Fe2Pd3Si in P4/mmm / r²SCAN / energy of formation -0.2 eV/atom
MgZnS2 in Pca21 / r²SCANh / energy of formation -1.3 eV/atom